First-principles data

With PBEsol, we obtain for Ba1 Cu1 Zr1 (P4/nmm, tetragonal) a resistivity times mean free path, ρλ (along c) of 23.99 10⁻¹⁶ Ω m², a Poisson's ratio (Hill average) of 0.306, a longitudinal speed of sound in a polycrystal of 3.199 km/s, a transverse speed of sound in a polycrystal of 1.690 km/s and an elastic Debye temperature of 189.3 K.
With r2SCAN, we obtain for In5Cu (P-3m1) a resistivity times mean free path, ρλ (along c) of 7.842 10⁻¹⁶ Ω m².
With r2SCAN, we obtain for SrCaAg2 (P4/mmm) a resistivity times mean free path, ρλ (along c) of 11.37 10⁻¹⁶ Ω m².
Calculations on Pt2IrCu3 (P4/mmm) with r2SCAN yield a resistivity times mean free path, ρλ (along c) of 10.25 10⁻¹⁶ Ω m².
With r2SCAN, we obtain for Y3Au2Ge (P4/mmm) a resistivity times mean free path, ρλ (along c) of 23.61 10⁻¹⁶ Ω m².
Calculations on rutile ruthenium oxide with PBEsol yield a resistivity times mean free path, ρλ (along c) of 11.15 10⁻¹⁶ Ω m².
Calculations on TiTaGe (I4/mmm) with r2SCAN yield a resistivity times mean free path, ρλ (along c) of 15.26 10⁻¹⁶ Ω m².
Calculations on PtGe (P4/nmm) with r2SCAN yield a resistivity times mean free path, ρλ (along c) of 22.39 10⁻¹⁶ Ω m².
Calculations on Ba1 Ir2 P2 (I4/mmm, tetragonal) with PBEsol yield a resistivity times mean free path, ρλ (along c) of 13.87 10⁻¹⁶ Ω m².
Calculations on Ca1 Ga1 Pt1 (P63/mmc, hexagonal) with r2SCAN yield a resistivity times mean free path, ρλ (along c) of 14.73 10⁻¹⁶ Ω m².
With r2SCAN, we obtain for P1 Si1 Ta1 (P4/nmm, tetragonal) a resistivity times mean free path, ρλ (along c) of 38.21 10⁻¹⁶ Ω m².
With r2SCAN, we obtain for Au2 Pd2 Sb1 Sn1 (R3m, rhombohedral) (on the lattice of Au2In2SnSb) a resistivity times mean free path, ρλ (along c) of 24.63 10⁻¹⁶ Ω m².
With r2SCAN, we obtain for Ca4 Mg1 Sr1 (P4/mmm, tetragonal) a resistivity times mean free path, ρλ (along c) of 17.82 10⁻¹⁶ Ω m².
Calculations on CaZn2Ag2 (I4/mmm) with r2SCAN yield a resistivity times mean free path, ρλ (along c) of 10.09 10⁻¹⁶ Ω m².
Calculations on Ge1 Ta1 V1 (P4/nmm, tetragonal) with PBEsol yield a resistivity times mean free path, ρλ (along c) of 13.81 10⁻¹⁶ Ω m².
Calculations on Ir1 Nb1 Ru1 (P63/mmc, hexagonal) with r2SCAN yield a resistivity times mean free path, ρλ (along c) of 12.41 10⁻¹⁶ Ω m².
Calculations on Ag1 Au2 Ca1 Zn2 (P-3m1, trigonal) with PBEsol yield a resistivity times mean free path, ρλ (along c) of 19.15 10⁻¹⁶ Ω m².
With r2SCAN, we obtain for Cu1 In2 (P4/nmm, tetragonal) (on the lattice of AuIn2) a resistivity times mean free path, ρλ (along c) of 10.37 10⁻¹⁶ Ω m².
With PBEsol, we obtain for Ru2CoAl3 (P-3m1) a resistivity times mean free path, ρλ (along c) of 8.145 10⁻¹⁶ Ω m².
With r2SCAN, we obtain for As2 Ba1 Pd1 Zn1 (I-4m2, tetragonal) a resistivity times mean free path, ρλ (along c) of 29.21 10⁻¹⁶ Ω m².
Calculations on B1 Ca2 Ir1 (R3m, rhombohedral) with LDA yield a resistivity times mean free path, ρλ (along c) of 33.80 10⁻¹⁶ Ω m².
With r2SCAN+D3(BJ), we obtain for N1 Sn1 Ti2 (R3m, rhombohedral) (remark: doubtful) a resistivity times mean free path, ρλ (along c) of 30.14 10⁻¹⁶ Ω m².
With r2SCAN, we obtain for Au1 Ba1 Ge1 In2 (I4mm, tetragonal) a resistivity times mean free path, ρλ (along c) of 53.65 10⁻¹⁶ Ω m².
With r2SCAN, we obtain for SrCuIn2Sn (I4mm) (on the lattice of SrAgIn2Sn) a resistivity times mean free path, ρλ (along c) of 81.14 10⁻¹⁶ Ω m².